DFT results

1. HCl-dosed hydroxylated m-ZrO2(-111), 4.5 bridging OH/nm² before dosing and 0.8 HCl/nm² adsorbed, removal of one surface atom as H2O(g), 1.33 nm^2 surface supercell: HSE06//r2SCAN+rVV10 (remark: not checked against measurements; a rebuilt layer, which a real surface needn't reach; an upper bound) E_rem, lowest value among the sites found, any ligands sourced from the surface 1.04 eV
2. transition state of the gas-phase ligand exchange Ni(CH2CHCH2)Cp + BCl3 → NiCpCl + BCl2CH2CHCH2, 2-step reaction in the singlet state, step 1: ωB97X-D3(BJ) (remark: spin-contaminated) nickel–carbon distance for the bond that the reaction cleaves 2.04 Å, Mayer bond index of the Ni-C bond that the reaction cleaves 1.20, boron–chlorine distance for the bond that the reaction cleaves 1.90 Å, Mayer bond index of the B-Cl bond that the reaction cleaves 0.98, r_Ni–Cl (bond formed during the reaction) 3.03 Å, Mayer bond index of the Ni-Cl bond that the reaction creates 0.15
3. non-crystalline In2O3, O atom (neighbours In at 2.10 Å (which has 4 O), In at 2.17 Å (5 O), In at 2.24 Å (6 O), In at 2.41 Å (5 O); 2.57 Å from the defect) at an O vacancy (charge +2; the missing O was bonded to 3 In; nearest metals In at 2.2 Å, In at 2.4 Å, In at 2.6 Å, In at 3.0 Å and In at 3.4 Å): HSE06 ΔSCF on r2SCAN geometries (remark: not checked against measurements; a learned potential made the glass; without the cell's charged background, about 0.2 eV higher per unit of positive charge) XPS chemical shift ΔEb of the O 1s level relative to its mean in the defect-free film 1.27 eV
4. diamond-cubic Ge (space group Fd-3m), interstitial H, at the measured lattice, charge 0, spin 1/2, about D3d symmetry, nucleus: Ge with 4 Ge at 2.43 to 2.45 Å, 3.71 Å from the atom with the most spin, mean of 6 alike: DD-PBE0 on HSE06 geometries (remark: this charge is never the stable one; probably depends on the cell's size) N↑ − N↓ in the atom's Voronoi cell 0.009 electrons
5. silicon carbide (SiC) (space group F-43m), P on C's site at the Si core of the Lomer edge dislocation, Burgers vector 1/2⟨110⟩, line along ⟨110⟩, glide plane (001), core structure: 5/7 ring, one defect per 12.3 Å of line: HSE06 on r2SCAN geometries (remark: the same calculation in r2SCAN missed its lab check in Si; the crystal between the cell's cores is strongly sheared) Eb to the dislocation (q = +1, Eb > 0 attractive) 3.17 eV
6. free-standing (010) slab of polar orthorhombic (Pca21) Hf0.5Zr0.5O2 with 6 cation layers, polarization along c, Hf and Zr in alternating planes, 2×1 cell, clean surfaces, 1 Sr substituting for Hf and 1 O vacancy per 53 Å² cell, dopants in the central layers: r2SCAN+rVV10 (remark: not checked against measurements; includes a lasting rearrangement of the host) average effective coordination number (ECN) of strontium atoms 7.0, average bond length around strontium 2.470 Å, average atoms-in-molecules (AIM) charge on strontium 1.60 e, minimum distance between Sr and the oxygen vacancy 1.62 Å, mean bond-vector change far from the dopant atoms 0.05 Å
7. reactant complex of the gas-phase oxidative addition Ru(dmbd)(CO)2 + HF → RuH(dmbd)F(CO)2, singlet; dmbd: 2,3-dimethylbutadiene: r2SCAN-D4//ωB97X-D3(BJ) (remark: not checked against measurements) ΔH(298 K) relative to separated reactants -29.7 kJ/mol
8. divanadium nitride (V2N) (space group P-31m), Mo diffusing by the vacancy mechanism, V-site substitutional–vacancy pair, vacancy also on the V site: DFT (r2SCAN) net atomic charge of Mo from Bader analysis, lowest-energy state 0.46 e, Mo magnetic moment in the lowest-energy configuration 0 μ_B, ΔV_rel (ground state) -0.1 Å^3, shortest Mo-N distance in the lowest-energy state 2.03 Å
9. product complex for the gas-phase ligand-exchange reaction CoCl2 + AlI3 → CoClI + AlClI2, S = 3/2: PBE0-D3(BJ)//ωB97X-D3(BJ) (remark: not checked against measurements) ΔH(298 K) relative to separated reactants -181.2 kJ/mol
10. hydroxylated rutile-phase SnO2(110) bearing 4.7 terminal and 4.7 bridging OH groups per nm², reaction OH* + tBuOH → OtBu* + H2O (surface group's replacement), periodic surface cell, 1.29 nm²: RPBE//r2SCAN+rVV10 (remark: not checked against measurements; sensitive to the slab's thickness) E(separated products) − E(separated reactants) 0.79 eV
11. reaction TiCpCl3* + SiH3* → TiCpCl2* + SiH3Cl* on Si-terminated C49-TiSi2(021) (axes a < c < b): harmonic transition-state theory on optB88-vdW//rev-vdW-DF2 (remark: the same calculation in rev-vdW-DF2 missed its lab check on barriers; an adsorbed state has a lower form, perhaps behind a barrier; a lower minimum lies just before the saddle; only an estimate, as no saddle converged) log10 of the forward rate constant in site⁻¹ s⁻¹ at 200 °C and unit coverages 0.4, log10 of the forward rate constant in site⁻¹ s⁻¹ at 300 °C and unit coverages 2.5, log10 of the forward rate constant in site⁻¹ s⁻¹ at 400 °C and unit coverages 4.1
12. gas-phase dissociation Ta(NtBu)(NMe2)⁺ → Ta(NtBu) + NMe2⁺ (rearranged): ωB97M-V//ωB97X-D3(BJ) (remark: not checked against measurements) dissociation energy at 0 K 3.30 eV
13. a-InGaO (In:Ga = 1:1), O atom (bonded to 1 In and 2 Ga; 2.96 Å from the defect) at an O vacancy holding one H (charge +1; as H on metal; the missing O was bonded to 1 In and 2 Ga; nearest metals Ga at 1.9 Å, In at 2.3 Å, Ga at 2.8 Å, In at 3.5 Å and In at 3.6 Å): HSE06 on r2SCAN geometries (remark: such values missed their lab check; a learned potential made the glass) ¹⁷O quadrupolar coupling constant C_Q 3.78 MHz
14. Rh (space group Fm-3m), randomly placed Zr atoms on Rh sites, 2.9 per 100 lattice sites, atoms at rest, averaged over directions: r2SCAN + Kubo-Greenwood on PBEsol geometries residual resistivity ρ0 8.5 μΩ cm, residual electrical resistivity normalized by defect concentration 2.9 μΩ cm per % of sites
15. zinc selenide (ZnSe), P(Se) center, total magnetic moment 0 μB for q = +1 and 1 μB for q = 0: DD-r2SCAN ΔQ in the one-dimensional configuration coordinate diagram (+1/0) 13.04 amu^½ Å, max. atomic displacement, +1/0 0.81 Å
16. amorphous SiOₓ with x = 1.75 (modelled as Si40O70), reaction Si-O + HBr → Si-Br + H-O of one molecule with one Si-O bond, at one 1.63 Å bond picked as typical, with the attacked Si bonded to 4 O, and the leaving O to 2 Si at an angle of 137° to the bond, at the transition state: r2SCAN+rVV10 (remark: the glass is a bond-switching model) d(Si–O) between the attacked and leaving atoms 1.86 Å, r(Si_attacked–Br_molecule) 2.70 Å, separation between the incoming molecule's Br and the transferred H 2.10 Å, distance between the leaving O and the transferred H 1.02 Å
17. pristine α-Al2O3(0001), reaction Al* + 3 HCl(g) + DME(g) → Al vacancy holding 3 H + AlCl3(DME)(g) (DME = 1,2-dimethoxyethane) at a top Al atom (originally bonded to 3 O), 1.37 nm^2 surface supercell: HSE06-D3(BJ)//r2SCAN+rVV10 (remark: not checked against measurements) overall reaction energy per removed atom -2.60 eV
18. ferroelectric orthorhombic hafnium oxide, Ta(Hf)–Zr(Hf) pair, charge -1, spin 1, about C1 symmetry, nucleus: Zr with 7 O at 2.06 to 2.32 Å, part of the defect, 3.34 Å from the atom with the most spin: DD-PBE0 on HSE06 geometries (remark: not checked against measurements; the electron may be partly the host's own) quadrupolar coupling constant of ⁹¹Zr 17.6 MHz
19. the gas-phase ligand exchange Ir(EtCp)(CO)2 + AlCl3 → IrCl(CO)2 + Al(EtCp)Cl2: ωB97X-D3(BJ) Ir–C bond distance (reacting bond, first reactant) 2.23 Å, Mayer bond index for the Ir-C bond that reacts in the first reactant 1.79, atomic charge of Ir in the first reactant from Hirshfeld population analysis 0.04 e, length of the aluminum–chlorine bond that reacts in the second reactant 2.07 Å, Mayer bond order in reactant 2 of the Al–Cl bond involved in the reaction 1.27, q_Hirshfeld(Al) in reactant 2 0.54 e
20. aqueous equilibrium [Sb(OH)3] + Br⁻ + H⁺ ⇌ [SbBr(OH)2(H2O)]: PBE0-D3(BJ)/SMD//B3LYP-D4 with 12 explicit outer waters (remark: not checked against measurements, and ωB97M-V/SMD's mean absolute error on binding constants is 2.5 log units) log K at 25 °C -0.5
21. intermediate in the aqueous cleavage of the Si-Cl bond of Si(SiH3)3-Cl (a cluster model of silicon after a halogen's etch) by HF, 4 further explicit waters, etchant at 1 mol/L, associative path; at this point: adduct: B3LYP-D4/C-PCM d(Si–Cl) for the bond to the leaving group 2.641 Å, length of the new Si-F bond 1.764 Å, bond angle between the newly attached and departing groups 180 degrees
22. P21/c ZrO2 with 6.25% of the cations replaced by Zn and 6.25% by W, relaxed lattice parameters and positions (zero stress), one Zr28Zn2W2O64 SQS, no configurational averaging: DFT-PBEsol average clamped static dielectric constant 22.2, smallest principal component of the clamped static dielectric tensor 18.2, second-largest principal static permittivity at constant strain 23.4, ε_max^S (static, largest principal value) 25.0
23. amorphous Ga-Zn oxide (Ga:Zn = 1:1), O atom (bonded to 3 Zn at 1.90 to 1.92 Å), defect-free, quenched sample 3: HSE06 on r2SCAN geometries (remark: such values missed their lab check; a learned potential made the glass) ¹⁷O quadrupolar coupling constant C_Q 5.48 MHz
24. a-InZnO (In:Zn = 1:3), O atom (bonded to 1 In and 3 Zn at 1.91 to 2.22 Å), sample 6, generated by quenching, no defect introduced: DFT (r2SCAN) (remark: such values missed their lab check; a learned potential made the glass) ¹⁷O quadrupolar coupling constant C_Q -2.59 MHz, EFG asymmetry parameter η 0.73